Computed values

- ZrReSn2S8 [#12]: PET-MAD-S 1.6 (machine-learned potential) VRH shear modulus G 24.98 GPa, Young's modulus (Voigt–Reuss–Hill average) 62.45 GPa, νH 0.250, longitudinal sound speed in the polycrystalline material 4.031 km s⁻¹, transverse sound velocity vt of the polycrystalline aggregate 2.327 km s⁻¹, ΘD (elastic) 269.9 K
- HfSn3Zr4O2 [#69]: MACE-MPA-0 (machine-learned potential) VRH shear modulus G 41.66 GPa, Young's modulus (Voigt–Reuss–Hill average) 108.8 GPa, νH 0.306, longitudinal sound speed in the polycrystalline material 4.402 km s⁻¹, transverse sound velocity vt of the polycrystalline aggregate 2.325 km s⁻¹, ΘD (elastic) 284.8 K
- BaSrCaFeO5 [#44]: PET-OMat-S (machine-learned potential) VRH shear modulus G 43.57 GPa, Young's modulus (Voigt–Reuss–Hill average) 113.5 GPa, highest zone-center phonon frequency of the computed cell 558.1 1/cm, alloy formation enthalpy from the Immm parent compounds BaSr2FeO5 and BaCa2FeO5 7.989 meV per atom, νH 0.303, longitudinal sound speed in the polycrystalline material 5.533 km s⁻¹
- GaAl3As2Sb2 [P-4m2]: PET-MAD-S 1.6 (machine-learned potential) VRH shear modulus G 34.20 GPa, Young's modulus (Voigt–Reuss–Hill average) 85.92 GPa, single-crystal elastic constant C11 109.9 GPa, single-crystal elastic constant C12 22.69 GPa, single-crystal elastic constant C13 43.70 GPa, single-crystal elastic constant C33 88.59 GPa